Calculated properties

Q: What does PBEsol on HSE06 geometries give for the complex formed by interstitial oxygen and a germanium atom occupying a zirconium lattice site ($\mathrm{O_{i}}$–$\mathrm{Ge_{Zr}}$) in monoclinic ZrO$_2$ (space group No. 14) (charge +1, spin 1/2, about C1 symmetry, nucleus: O with 1 Ge at 1.86 Å and 2 Zr at 2.08 to 2.19 Å, 3.33 Å from the atom with the most spin)?
A: The ¹⁷O Fermi contact term is -8.71 MHz, the anisotropic part b of the ¹⁷O hyperfine interaction (A∥ = a$_{iso}$ + 2b) is -10.9 MHz, the nuclear quadrupole coupling constant of ¹⁷O is -3.58 MHz and the spin-up minus spin-down electron count in the atom's Voronoi cell is 0.068 electrons.

Task: estimate the PBEsol on HSE06 geometries result for Lu on Hf's site next to Si on Hf's site in monoclinic HfO2 (space group P21/c) (charge 0, spin 1/2, about C1 symmetry, nucleus: O with 1 Si at 1.74 Å, 1 Hf at 2.24 Å and 1 Lu at 2.85 Å, 2.12 Å from the atom with the most spin) (remark: a lower, rearranged state exists).
Answer: ¹⁷O Fermi contact term -44.8 MHz, anisotropic part b of the ¹⁷O hyperfine interaction (A∥ = a$_{iso}$ + 2b) -68.6 MHz, nuclear quadrupole coupling constant of ¹⁷O 7.51 MHz and spin-up minus spin-down electron count in the atom's Voronoi cell 0.437 electrons

Task: estimate the PBEsol on HSE06 geometries result for the complex formed by a nitrogen atom occupying an oxygen lattice site and a boron atom occupying a silicon lattice site ($\mathrm{N_{O}}$–$\mathrm{B_{Si}}$) in HfSiO$_4$ (space group No. 141) (charge +3, spin 1/2, about C1 symmetry, nucleus: O with 1 N at 1.17 Å and 2 Hf at 2.43 to 2.59 Å, 1.17 Å from the atom with the most spin).
Answer: ¹⁷O Fermi contact term 1.56 MHz, anisotropic part b of the ¹⁷O hyperfine interaction (A∥ = a$_{iso}$ + 2b) -42.1 MHz, nuclear quadrupole coupling constant of ¹⁷O 6.36 MHz and spin-up minus spin-down electron count in the atom's Voronoi cell 0.235 electrons

Task: estimate the r²SCAN on HSE06 geometries result for the complex formed by a titanium atom occupying a hafnium lattice site and a scandium atom occupying a hafnium lattice site ($\mathrm{Ti_{Hf}}$–$\mathrm{Sc_{Hf}}$) in ZrHfO$_4$ (space group No. 7) (polar orthorhombic phase, Hf and Zr in alternate (001) planes, charge 0, spin 1/2, about C1 symmetry, nucleus: O with 1 Sc at 2.16 Å, 1 Ti at 2.16 Å, 1 Zr at 2.28 Å and 2 O at 2.40 to 2.48 Å, with the most spin) (remark: a lower, rearranged state exists; in a test radical the isotropic part was over 25% off the all-electron value).
Answer: ¹⁷O Fermi contact term -90.1 MHz and anisotropic part b of the ¹⁷O hyperfine interaction (A∥ = a$_{iso}$ + 2b) -108 MHz

Q: What does DD-PBE0 on HSE06 geometries give for the complex formed by an iron atom occupying a gallium lattice site and a calcium atom occupying a gallium lattice site ($\mathrm{Fe_{Ga}}$–$\mathrm{Ca_{Ga}}$) in monoclinic Ga$_2$O$_3$ (charge +1, spin 3/2, on the Ga site with 6 O at a mean 2.00 Å and the Ga site with 6 O at a mean 2.00 Å, about C1 symmetry, nucleus: O with 1 Fe at 1.83 Å and 2 Ga at 1.90 to 2.02 Å, 1.83 Å from the atom with the most spin) (remark: the ground state is unsure)?
A: The ¹⁷O Fermi contact term is -6.86 MHz, the anisotropic part b of the ¹⁷O hyperfine interaction (A∥ = a$_{iso}$ + 2b) is 6.94 MHz, the nuclear quadrupole coupling constant of ¹⁷O is -6.64 MHz and the spin-up minus spin-down electron count in the atom's Voronoi cell is 0.022 electrons.

Q: What does DD-PBE0 on HSE06 geometries give for Hf on Al's site next to N on O's site in theta-Al2O3 (space group C2/m) (charge -1, spin 1/2, on the Al site with 6 O at a mean 1.93 Å and the O site with 4 Al at a mean 1.93 Å, about Cs symmetry, nucleus: O with 3 Al at 1.78 to 1.83 Å, 3.2 Å from the atom with the most spin)?
A: The ¹⁷O Fermi contact term is -106 MHz, the anisotropic part b of the ¹⁷O hyperfine interaction (A∥ = a$_{iso}$ + 2b) is -9.90 MHz, the nuclear quadrupole coupling constant of ¹⁷O is 3.39 MHz and the spin-up minus spin-down electron count in the atom's Voronoi cell is 0.082 electrons.

Q: What does HSE give for the complex formed by a hydrogen interstitial defect and an aluminum atom occupying a titanium lattice site ($\mathrm{H_{i}}$–$\mathrm{Al_{Ti}}$) in antiferrodistortive TiSrO$_3$ (charge +1, spin 1/2, about C1 symmetry, nucleus: O with 1 Al at 1.89 Å, 1 Ti at 2.17 Å and 2 Sr at 2.67 to 2.81 Å, with the most spin) (remark: some of the distortion may be the host's own)?
A: The ¹⁷O Fermi contact term is -47.1 MHz, the anisotropic part b of the ¹⁷O hyperfine interaction (A∥ = a$_{iso}$ + 2b) is -81.4 MHz, the nuclear quadrupole coupling constant of ¹⁷O is -9.09 MHz, the η$_Q$ is 0.39, the spin-up minus spin-down electron count in the atom's Voronoi cell is 0.520 electrons and the integrated s spin density inside the atomic PAW sphere is 0.010 electrons.

Q: What does DD-PBE0 on HSE06 geometries give for Ca on Y's site next to N on O's site in cubic Y2O3 (space group Ia-3) (charge +1, spin 1/2, on the Y site with 6 O at a mean 2.28 Å, about C1 symmetry, nucleus: O with 1 N at 1.39 Å, 1 Ca at 2.32 Å and 2 Y at 2.44 to 2.52 Å, 1.39 Å from the atom with the most spin)?
A: The ¹⁷O Fermi contact term is -22.0 MHz, the anisotropic part b of the ¹⁷O hyperfine interaction (A∥ = a$_{iso}$ + 2b) is -36.8 MHz, the nuclear quadrupole coupling constant of ¹⁷O is -11.5 MHz and the spin-up minus spin-down electron count in the atom's Voronoi cell is 0.204 electrons.

Q: What does PBEsol on HSE06 geometries give for the complex formed by a nitrogen atom occupying an oxygen lattice site and a nitrogen atom occupying an oxygen lattice site ($\mathrm{N_{O}}$–$\mathrm{N_{O}}$) in ZnGaInO$_4$ (space group No. 10) (Ga and Zn ordered in rows, charge +2, spin 1, on the O site with 2 Ga and 2 Zn at a mean 1.99 Å and the O site with 3 In and 1 Zn at a mean 2.12 Å, about C1 symmetry, nucleus: O with 2 Ga at 1.85 to 2.13 Å and 2 Zn at 2.03 to 2.04 Å, 4.04 Å from the atom with the most spin) (remark: the ground state is unsure)?
A: The ¹⁷O Fermi contact term is -4.53 MHz, the anisotropic part b of the ¹⁷O hyperfine interaction (A∥ = a$_{iso}$ + 2b) is -1.11 MHz, the nuclear quadrupole coupling constant of ¹⁷O is -2.64 MHz and the spin-up minus spin-down electron count in the atom's Voronoi cell is 0.018 electrons.

Q: What does DD-PBE0 on HSE06 geometries give for the complex formed by a fluorine atom occupying an oxygen lattice site and a boron atom occupying a silicon lattice site ($\mathrm{F_{O}}$–$\mathrm{B_{Si}}$) in Si$_2$N$_2$O (space group No. 36) (charge -1, spin 1/2, about C1 symmetry, nucleus: O with 2 Si at 1.61 to 1.63 Å, 4.08 Å from the atom with the most spin) (remark: this charge is never the stable one)?
A: The ¹⁷O Fermi contact term is -11.2 MHz, the anisotropic part b of the ¹⁷O hyperfine interaction (A∥ = a$_{iso}$ + 2b) is -0.64 MHz, the nuclear quadrupole coupling constant of ¹⁷O is -5.38 MHz and the spin-up minus spin-down electron count in the atom's Voronoi cell is 0.005 electrons.

Q: What does PBEsol on HSE06 geometries give for the complex formed by an aluminum atom occupying a tin lattice site and an aluminum atom occupying a tin lattice site ($\mathrm{Al_{Sn}}$–$\mathrm{Al_{Sn}}$) in rutile SnO$_2$ (charge -1, spin 1/2, about Cs symmetry, nucleus: O with 1 Al at 1.97 Å and 2 Sn at 2.07 to 2.08 Å, 2.79 Å from the atom with the most spin, mean of 2 alike)?
A: The ¹⁷O Fermi contact term is -2.81 MHz, the anisotropic part b of the ¹⁷O hyperfine interaction (A∥ = a$_{iso}$ + 2b) is -8.10 MHz, the nuclear quadrupole coupling constant of ¹⁷O is 5.42 MHz and the spin-up minus spin-down electron count in the atom's Voronoi cell is 0.052 electrons.

Task: estimate the r²SCAN on HSE06 geometries result for an iridium atom occupying a silicon lattice site ($\mathrm{Ir_{Si}}$) in quartz (SiO$_2$) (space group No. 154) (charge -2, spin 1/2, about C1 symmetry, nucleus: O with 1 Si at 1.58 Å and 1 Ir at 2.05 Å, part of the defect, 2.05 Å from the atom with the most spin) (remark: in a test radical the isotropic part was over 25% off the all-electron value).
Answer: ¹⁷O Fermi contact term 1.83 MHz and anisotropic part b of the ¹⁷O hyperfine interaction (A∥ = a$_{iso}$ + 2b) 0.37 MHz

Q: What does HSE give for the complex formed by a fluorine atom occupying an oxygen lattice site and a silver atom occupying a zinc lattice site ($\mathrm{F_{O}}$–$\mathrm{Ag_{Zn}}$) in wurtzite ZnO (charge +1, spin 1/2, about Cs symmetry, nucleus: O with 3 Zn at 1.98 to 1.99 Å and 1 Ag at 2.14 Å, 2.14 Å from the atom with the most spin)?
A: The ¹⁷O Fermi contact term is -54.5 MHz, the anisotropic part b of the ¹⁷O hyperfine interaction (A∥ = a$_{iso}$ + 2b) is -39.0 MHz, the nuclear quadrupole coupling constant of ¹⁷O is -4.32 MHz, the η$_Q$ is 0.04, the spin-up minus spin-down electron count in the atom's Voronoi cell is 0.234 electrons and the integrated s spin density inside the atomic PAW sphere is 0.008 electrons.

Task: estimate the DD-PBE0 on HSE06 geometries result for a silver atom occupying a germanium lattice site ($\mathrm{Ag_{Ge}}$) in rutile GeO$_2$ (space group No. 136) (charge 0, spin 1/2, about D2h symmetry, nucleus: O with 3 Ge at 1.86 to 1.89 Å, 4.38 Å from the atom with the most spin, mean of 2 alike).
Answer: ¹⁷O Fermi contact term -13.3 MHz, anisotropic part b of the ¹⁷O hyperfine interaction (A∥ = a$_{iso}$ + 2b) -4.01 MHz, nuclear quadrupole coupling constant of ¹⁷O 7.86 MHz and spin-up minus spin-down electron count in the atom's Voronoi cell 0.022 electrons

Q: What does DD-PBE0 on HSE06 geometries give for the complex formed by a hydrogen interstitial defect and an aluminum atom occupying a titanium lattice site ($\mathrm{H_{i}}$–$\mathrm{Al_{Ti}}$) in rutile TiO$_2$ (space group No. 136) (charge +1, spin 1/2, about C1 symmetry, nucleus: O with 3 Ti at 1.95 to 2.00 Å, 2.77 Å from the atom with the most spin)?
A: The ¹⁷O Fermi contact term is -4.87 MHz, the anisotropic part b of the ¹⁷O hyperfine interaction (A∥ = a$_{iso}$ + 2b) is -4.92 MHz, the nuclear quadrupole coupling constant of ¹⁷O is 1.63 MHz and the spin-up minus spin-down electron count in the atom's Voronoi cell is 0.028 electrons.